Calculated properties

| Crystal | Case | Theory | Remark | Initial-state chemical shift of the Ga 1s binding energy from its mean in the defect-free film [eV] | Ga 1s BE shift (initial state only, same atom, defective minus pristine) [eV] |
|---|---|---|---|---|---|
| amorphous InGaZnO4 quenched at 270 K/ps | Ga atom (bonded to 4 O; to 5 O without the defect; 2.35 Å from the defect) at an O vacancy (charge 0; the missing O was bonded to 1 In, 2 Ga and 1 Zn; nearest metals Ga at 1.5 Å, Zn at 1.7 Å, Ga at 2.4 Å, In at 2.5 Å and In at 3.5 Å) | DFT-r2SCAN | not checked against measurements; a learned potential made the glass; with the core hole its sign may differ | 0.11 | 0.15 |